| crystal | case | method | remark | result |
|---|---|---|---|---|
| a-In–Ga–Zn–O with cation ratio In:Ga:Zn = 2:1:1 | O atom (bonded to 2 In and 1 Ga; 3.46 Å from the defect) at an O vacancy (charge 0; the missing O was bonded to 2 In and 1 Ga; nearest metals Ga at 1.6 Å, In at 1.7 Å, In at 2.2 Å, Zn at 3.8 Å and In at 3.9 Å) | DFT (r2SCAN) | such values missed their lab check; a learned potential made the glass | ¹⁷O quadrupole coupling constant (C_Q) 4.79 MHz; asymmetry parameter of the nuclear quadrupole interaction 0.14 |
| InGaZnO4 (amorphous, low density, 5.24 g/cm³) | O atom (bonded to 2 In and 2 Zn; 3.43 Å from the defect) at interstitial H (charge +1; as a hydroxyl; nearest metals Zn at 2.6 Å, In at 2.6 Å, In at 2.7 Å, Zn at 2.9 Å and Zn at 3.1 Å) | HSE06 on r2SCAN geometries | such values missed their lab check; a learned potential made the glass | ¹⁷O quadrupole coupling constant (C_Q) 2.14 MHz |
| a-In–Ga–Zn–O with cation ratio In:Ga:Zn = 3:1:2 | O atom (bonded to 3 In and 1 Ga at 1.97 to 2.18 Å), defect-free, quenched sample 6 | HSE06 on r2SCAN geometries | such values missed their lab check; a learned potential made the glass | ¹⁷O quadrupole coupling constant (C_Q) -1.43 MHz |
| a-In–Ga–Zn–O with cation ratio In:Ga:Zn = 2:1:2 | O atom (bonded to 3 In and 1 Zn at 1.95 to 2.64 Å), defect-free, quenched sample 4 | LAK on r2SCAN geometries | such values missed their lab check; a learned potential made the glass | ¹⁷O quadrupole coupling constant (C_Q) 2.47 MHz |
| a-In–Ga–Zn–O with cation ratio In:Ga:Zn = 5:1:3 | O atom (bonded to 2 In, 1 Ga and 1 Zn; 2.79 Å from the defect) at interstitial H (charge +1; as a hydroxyl; nearest metals Zn at 2.6 Å, In at 2.8 Å, Zn at 2.8 Å, In at 2.9 Å and Ga at 3.0 Å) | HSE06 on r2SCAN geometries | such values missed their lab check; a learned potential made the glass; includes a lasting rearrangement of the glass | ¹⁷O quadrupole coupling constant (C_Q) -2.56 MHz |
| a-Ga-Zn-O (cation ratio Ga:Zn = 1:1) | O atom (bonded to 1 Ga and 2 Zn; 3.81 Å from the defect) at interstitial H (charge -1; as a hydroxyl; nearest metals Ga at 2.5 Å, Ga at 2.5 Å, Zn at 2.5 Å, Zn at 2.6 Å and Zn at 2.8 Å) | DFT (r2SCAN) | such values missed their lab check; a learned potential made the glass; metals trap two of the electrons, and in HSE06 such forms are almost never as stable as charge +1; the sign means little, as η is near 1 | ¹⁷O quadrupole coupling constant (C_Q) -4.57 MHz; asymmetry parameter of the nuclear quadrupole interaction 1 |
| amorphous In-Ga oxide (In:Ga = 1:1) | O atom (bonded to 1 In and 2 Ga; 3.06 Å from the defect) at interstitial H (charge -1; as H on metal; nearest metals In at 1.8 Å, Ga at 2.7 Å, In at 2.8 Å, Ga at 2.9 Å and Ga at 3.1 Å) | DFT (r2SCAN) | such values missed their lab check; a learned potential made the glass; usually not the lowest form at this charge | ¹⁷O quadrupole coupling constant (C_Q) 5.15 MHz; asymmetry parameter of the nuclear quadrupole interaction 0.68 |
| amorphous In-Ga-Zn oxide (In:Ga:Zn = 5:1:6) | O atom (bonded to 1 In, 1 Ga and 1 Zn at 1.80 to 2.11 Å), defect-free, quenched sample 4 | DFT (r2SCAN) | such values missed their lab check; a learned potential made the glass | ¹⁷O quadrupole coupling constant (C_Q) 4.19 MHz; asymmetry parameter of the nuclear quadrupole interaction 0.55 |
| a-In-Zn-O (cation ratio In:Zn = 1:3) | O atom (bonded to 2 In and 3 Zn; to 2 In and 2 Zn without the defect; 3.79 Å from the defect) at interstitial H (charge -1; as a hydroxyl; nearest metals Zn at 2.2 Å, Zn at 2.3 Å, In at 2.5 Å, In at 2.6 Å and In at 2.6 Å) | DFT (r2SCAN) | such values missed their lab check; a learned potential made the glass; it may ionize in a larger cell; metals trap two of the electrons, and in HSE06 such forms are almost never as stable as charge +1; includes a lasting rearrangement of the glass; the sign means little, as η is near 1 | ¹⁷O quadrupole coupling constant (C_Q) 1.31 MHz; asymmetry parameter of the nuclear quadrupole interaction 0.96 |
| Ga2O3 in the amorphous state | O atom (bonded to 3 Ga; 3.28 Å from the defect) at an O vacancy holding two H (charge +2; as one H on metal and a hydroxyl; the missing O was bonded to 3 Ga; nearest metals Ga at 1.8 Å, Ga at 1.9 Å, Ga at 2.2 Å, Ga at 2.8 Å and Ga at 2.9 Å) | DFT (r2SCAN) | such values missed their lab check; a learned potential made the glass | ¹⁷O quadrupole coupling constant (C_Q) 6.19 MHz; asymmetry parameter of the nuclear quadrupole interaction 0.35 |
| amorphous In-Ga-Zn oxide (In:Ga:Zn = 1:1:4) | O atom (bonded to 2 In and 1 Zn at 1.96 to 2.08 Å), defect-free, quenched sample 4 | HSE06 on r2SCAN geometries | such values missed their lab check; a learned potential made the glass | ¹⁷O quadrupole coupling constant (C_Q) 6.26 MHz |
| a-Ga-Zn-O (cation ratio Ga:Zn = 1:5) | O atom (of a hydroxyl; neighbours Zn at 2.01 Å (which has 4 O), Zn at 2.09 Å (4 O), Zn at 2.18 Å (4 O); H at 0.969 Å; 0.97 Å from the defect) at interstitial H (charge +1; as a hydroxyl; nearest metals Zn at 2.6 Å, Zn at 2.7 Å, Zn at 2.8 Å, Zn at 3.0 Å and Zn at 3.0 Å) | DFT (r2SCAN) | such values missed their lab check; a learned potential made the glass; includes a lasting rearrangement of the glass | ¹⁷O quadrupole coupling constant (C_Q) -6.38 MHz; asymmetry parameter of the nuclear quadrupole interaction 0.31 |
| a-In–Ga–Zn–O with cation ratio In:Ga:Zn = 1:2:1 | O atom (bonded to 1 In and 2 Ga at 1.80 to 2.12 Å), defect-free, quenched sample 2 | DFT (r2SCAN) | such values missed their lab check; a learned potential made the glass | ¹⁷O quadrupole coupling constant (C_Q) 4.38 MHz; asymmetry parameter of the nuclear quadrupole interaction 0.84 |
| a-In–Ga–Zn–O with cation ratio In:Ga:Zn = 2:2:1 | O atom (bonded to 2 Ga and 1 Zn; 3.50 Å from the defect) at interstitial H (charge -1; as a hydroxyl; nearest metals Zn at 2.5 Å, In at 2.7 Å, In at 2.8 Å, Ga at 2.9 Å and Zn at 2.9 Å) | HSE06 on r2SCAN geometries | such values missed their lab check; a learned potential made the glass; it may ionize in a larger cell; metals trap two of the electrons, and in HSE06 such forms are almost never as stable as charge +1; includes a lasting rearrangement of the glass | ¹⁷O quadrupole coupling constant (C_Q) 4.13 MHz |
| a-In–Ga–Zn–O with cation ratio In:Ga:Zn = 4:1:1 | O atom (bonded to 2 In, 1 Ga and 1 Zn; 2.66 Å from the defect) at an O vacancy (charge 0; the missing O was bonded to 2 In, 1 Ga and 1 Zn; nearest metals Ga at 1.3 Å, In at 2.0 Å, In at 2.4 Å, Zn at 2.5 Å and In at 3.5 Å) | DFT (r2SCAN) | such values missed their lab check; a learned potential made the glass | ¹⁷O quadrupole coupling constant (C_Q) -4.54 MHz; asymmetry parameter of the nuclear quadrupole interaction 0.85 |
| In2O3 in the amorphous state | O atom (bonded to 4 In at 2.13 to 2.30 Å), defect-free, quenched sample 4 | HSE06 on r2SCAN geometries | such values missed their lab check; a learned potential made the glass | ¹⁷O quadrupole coupling constant (C_Q) -1.87 MHz |